Calculated properties

fluorinated rutile GeO2(110), with 5.6 terminal F and 5.6 bridging F per nm², recoil ejection of O from the surface, kick along the outward normal to the O atom, which has 3 O-Ge bonds to the surface and lies 1.85 Å below the highest atom, 1.07 nm² cell at 0 K
functional: r2SCAN molecular dynamics
remark: not checked against measurements
estimated outward kinetic energy of the ejected O atom after a recoil of 11.26 eV: 0.71 eV

La-for-Hf substitution in a monoclinic HfO<sub>2</sub>(010) stack with TiN(001) electrodes on both sides and 7.5 extra O per nm², 8.5 Å from the electrode's outer plane at interface 1, in the monoclinic HfO2, at a site bonded to 7 O, 9.4×10¹³ per cm²
functional: DFT-r2SCAN
remark: one site in one model
charge state at the electrode Fermi level: -1 e
defect-induced gain in Bader electrons of the electrode: -0.34
net Bader charge of the La atom: 2.14 e
length of the shortest bond formed by the La atom, with O: 2.230 angstrom

gaseous SiN, name: silicon mononitride
functional: binary-encounter-Bethe (BEB) theory on Hartree-Fock orbitals with an ωB97M-V threshold
remark: not checked against measurements
Maxwellian EII rate coefficient at kT_e = 2 eV: 1.7e-16 m³/s

sublimation 1/2 Li2(C11H26N3)2(s) → LiC11H26N3(g) (C11H26N3 has SMILES CN(C)CCN(C)CC[N-]C(C)(C)C), molecular crystal, space group P21/c, 4 formula units per primitive cell, an ordered model of a disordered crystal
functional: PBE0-D4//rev-vdW-DF2
remark: the same calculation in rev-vdW-DF2 missed its lab check on differences between like compounds
static-lattice sublimation energy: 124.5 kJ mol⁻¹
latent heat of sublimation at 298 K, estimated by subtracting 2RT from the static energy: 119.5 kJ mol⁻¹

silicon, Bi–Si complex (Bi<sub>Si</sub>–Si<sub>i</sub>), net spin 1 μB at charge +2 and 0 μB at charge +1, in a metastable form at charge +2
functional: DFT-r2SCAN
remark: one charge is never the lowest (negative U); the pair isn't bound at some charges; one vibration describes it poorly; from an extrapolated curve; such values missed their lab check
Huang-Rhys parameter for charge state +1, from the relaxed geometry of charge state +2: 22

cleavage of the Sn–O bond by the oxygen atom of NH<sub>2</sub>OH in a Sn(OH)<sub>3</sub>-OSn(OH)<sub>3</sub> cluster representing SnO<sub>2</sub> in water, 3 further explicit waters, etchant at 1 mol/L, a path on which the metal first binds the new group
functional: r2SCAN-D4/SMD//B3LYP-D4
remark: this method missed its lab check; the metal has fewer neighbors than in many solids, so may react far more easily than its film; the metal may hold too few waters; ωB97M-V's barriers on metals are below measured ones; forms with a further bridge, which can be much lower, were left out
ΔG‡(25 °C, largest rise from reactants or any earlier minimum): 40.3 kJ mol⁻¹
common logarithm of the transition-state theory (TST) rate per bond per second in 1 molar etchant at 25 °C: 5.7

wurtzite GaN with Zn on 16.7% of the cation sites and Hf on 16.7% of the cation sites, (0001) film at -2% biaxial strain, one quasi-random Ga32Zn8Hf8N48 cell, uniform polarization reversal through the layered hexagonal structure
functional: DFT-r2SCAN
remark: not checked against measurements
energy barrier to polarisation reversal, ΔE<sub>b</sub>: 463.4 meV per formula unit
energy difference between the reversed and initial states at fixed dopant positions: -3.6 meV per formula unit
half the switched polarization along c: 132.1 μC cm⁻²

indium gallium oxide (amorphous, 1 In per 5 Ga), Ga atom (bonded to 4 O; 2.67 Å from the defect) at interstitial H (charge -1; as a hydroxyl; nearest metals Ga at 2.4 Å, Ga at 2.6 Å, Ga at 2.7 Å, Ga at 2.7 Å and Ga at 2.8 Å)
functional: DFT-r2SCAN
remark: not checked against measurements; a learned potential made the glass; metals trap two of the electrons, and in HSE06 such forms are almost never as stable as charge +1; without the cell's charged background, about 0.2 eV higher per unit of positive charge; with the core hole its sign may differ
Ga 1s BE shift (initial state only) vs. mean Ga BE of the defect-free film: 0.10 eV
Ga 1s binding energy shift in the initial-state approximation, relative to the same atom without the defect: -0.26 eV

the reaction CH3CHCH2* → CH3CHCH* + H* on Al-terminated NiAl(100)
functional: harmonic transition-state theory on rev-vdW-DF2
remark: this method missed its lab check on barriers
base-10 logarithm of the forward reaction rate constant in s⁻¹ at 200 °C: 1.9
base-10 logarithm of the forward reaction rate constant in s⁻¹ at 300 °C: 3.9
base-10 logarithm of the forward reaction rate constant in s⁻¹ at 400 °C: 5.3
log10(k<sub>rev</sub>/s⁻¹) at 300 °C, per site at unit coverages: 3.9
log10 γ at 300 °C, γ = reaction probability per gas-surface collision: 0.0

amorphous InGaZnO<sub>4</sub> (bare surface), one impact of a neutral 25 eV Ar atom, incident along the normal, aimed at a point 0.1 Å from the middle of the widest gap between the top atoms, on a line that passes 1.13 Å from O 1.8 Å below the top and 1.83 Å from Zn 2.4 Å below the top, slab at 0 K
functional: r2SCAN+rVV10 on r2SCAN geometries
remark: not checked against measurements; one trajectory, not a mean; a learned potential made the glass
post-impact energy of the relaxed slab and all species leaving it, kinetic energy excluded, with respect to the original slab and the isolated projectile: 2.15 eV

silica, recoil event initiated on the silicon sublattice, α-quartz structure, bonded to 4 O, 180-atom cell at 0 K, kicked about 3° off [11-20], 56° from pointing at a bonded neighbour, on a line that passes 0.3 Å from the Si atom 4.9 Å ahead, one trajectory after a recoil of 35.7 eV
functional: DFT-r2SCAN
remark: not checked against measurements
stored energy of the relaxed damage: 6.78 eV

HCOOH adsorbed on bare monoclinic HfO2(001), coverage 0.95 per nm², reacted: split into CHO2 (on Hf) and H (on O), 1 O-H bond opened
functional: ωB97M-V//r2SCAN+rVV10
remark: the surface is metastable, as it has a lower form; other products may be lower
energy of reactive adsorption from the gas phase, negative for exothermic adsorption: -3.51 eV

zinc-blende ZnS in F-43m, In on Zn's site, with the pure elements as reservoirs
functional: DFT-HSE06
remark: a lower state may be missing; not checked against measurements
formation energy (E<sub>F</sub> = E<sub>g</sub>/2): 0.90 eV
favoured charge state with the Fermi energy at the middle of the band gap: 1 e
formation energy at the VBM for charge state +1: -0.79 eV
formation energy at the VBM for charge state 0: 2.41 eV
formation energy at the VBM for charge state -1: 5.66 eV

amorphous multicomponent oxide with In, Ga and Zn cations in a mole ratio of 1:2:1, O atom (bonded to 3 Ga; 2.72 Å from the defect) at an O vacancy holding two H (charge 0; as two H on metals; the missing O was bonded to 2 Ga and 1 Zn; nearest metals Ga at 1.7 Å, Zn at 2.6 Å, Ga at 2.6 Å, Ga at 3.1 Å and Ga at 3.1 Å)
functional: HSE06 on r2SCAN geometries
remark: such values missed their lab check; a learned potential made the glass; includes a lasting rearrangement of the glass
¹⁷O quadrupolar coupling constant C_Q: 5.95 MHz

macedonite (lead titanate), interstitial Cl atom (Cl<sub>i</sub>)
functional: DFT-HSE06
remark: a lower state may be missing; the guest may have taken a host atom's site; a charge may not be stable; the host's gap is unsure; this method missed its lab check
transition level (+3/+1) above E<sub>v</sub>: 0.05 eV
transition level (+3/+1) below E<sub>c</sub>: 3.07 eV

initially bare TiN(100), with N replaced by O at 8.4 per nm², recoil ejection of TiO from the surface, kick along the outward normal to the group TiO as a whole with ligands that it shared with its neighbours, which has 2 Ti-N, 2 Ti-O and 4 O-Ti bonds to the surface and whose Ti lies 0.36 Å below the highest atom, 0.71 nm² cell at 0 K, one trajectory after a recoil of 10.32 eV
functional: r2SCAN molecular dynamics
restoring force on the TiO group at t = 9.54 fs: 3.10 eV/Å
restoring force on the TiO group at t = 20.12 fs: 3.65 eV/Å
restoring force on the TiO group at t = 31.69 fs: 3.95 eV/Å
restoring force on the TiO group at t = 44.69 fs: 2.82 eV/Å
restoring force on the TiO group at t = 62.43 fs: 2.39 eV/Å
restoring force on the TiO group at t = 82.05 fs: 1.95 eV/Å

gallium zinc oxide (amorphous, 5 Ga per 1 Zn), O atom (bonded to 3 Ga; 2.83 Å from the defect) at an O vacancy holding one H (charge -1; as H on metal; the missing O was bonded to 3 Ga; nearest metals Ga at 1.6 Å, Ga at 1.7 Å, Ga at 2.2 Å, Ga at 3.2 Å and Ga at 3.3 Å)
functional: HSE06 on r2SCAN geometries
remark: such values missed their lab check; a learned potential made the glass; metals trap two of the electrons
¹⁷O quadrupolar coupling constant C_Q: 6.32 MHz

4H-SiC in P63mc, C on Si's site next to Cl on C's site, on the hexagonal site of C and the quasi-cubic site of Si, net spin 1 μB at charge 0 and 0 μB at charge -1
functional: DD-r2SCAN
remark: the same atoms are lower as another defect; depends on the cell's size; such values missed their lab check
full width at half maximum of the emission band at 0 K for hole capture at charge -1: 0.50 eV

HZO in Pc, no. 7, W–H complex (W<sub>Hf</sub>–H<sub>i</sub>), net spin 2 μB at charge +1 and 1 μB at charge 0, in a metastable form at charge +1
functional: DD-r2SCAN + one-dimensional multiphonon theory with HSE06 coupling
remark: a lower electronic state was found; one vibration describes it poorly; from an extrapolated curve; near or past the s-wave limit, so it only shows fast capture; such values missed their lab check badly, and real capture can be far faster
σ<sub>n</sub>(T = 300 K) for direct multiphonon capture of an electron at a defect of charge +1: 5.4e-13 cm²

aluminum antimonide in F-43m, no. 216, in tension along [110], other stresses relaxed
functional: DFT-r2SCAN
E (small strain): 86 GPa

gallium zinc oxide (amorphous, 1 Ga per 2 Zn), O atom (bonded to 3 Zn; 3.54 Å from the defect) at an O vacancy holding one H (charge +1; as H on metal; the missing O was bonded to 1 Ga and 2 Zn; nearest metals Ga at 1.8 Å, Zn at 1.9 Å, Zn at 2.4 Å, Zn at 3.3 Å and Zn at 3.4 Å)
functional: DFT-r2SCAN
remark: not checked against measurements; a learned potential made the glass; without the cell's charged background, about 0.2 eV higher per unit of positive charge; with the core hole its sign may differ
O 1s BE shift (initial state only) vs. mean O BE of the defect-free film: -0.63 eV
O 1s binding energy shift in the initial-state approximation, relative to the same atom without the defect: 0.04 eV

β-Ga2O3 in C2/m, Be on Ga's site, charge +1, spin 1, on the Ga site with 4 O at a mean 1.84 Å, about C1 symmetry, nucleus: Ga with 6 O at 1.91 to 2.13 Å, 4.25 Å from the atom with the most spin
functional: DFT-HSE06
remark: a lower, rearranged state exists; the isotropic part lacks core polarization
A<sub>iso</sub>(⁶⁹Ga): -15.9 MHz
⁶⁹Ga anisotropic hyperfine parameter b (A∥ = a + 2b): -0.17 MHz

amorphous GeSe, reaction Ge-Ge + NH3 → Ge-NH2 + H-Ge of one molecule with one Ge-Ge bond, at one 2.5 Å bond picked for a low transition state, with the attacked Ge bonded to 4 Ge, and the leaving Ge to 3 Se and 1 Ge at angles of 92°, 93° and 148° to the bond
functional: r2SCAN+rVV10
remark: a learned potential made the glass; other bonds change too
ZPE(products) − ZPE(free reactant molecule) − ZPE(empty glass): 0.03 eV

RuTi in Pm-3m, Na on Ru's site
functional: PBEsol on r2SCAN geometries
remark: not checked against measurements
solution energy of Na relative to bulk Na and bulk Ru: 4.12 eV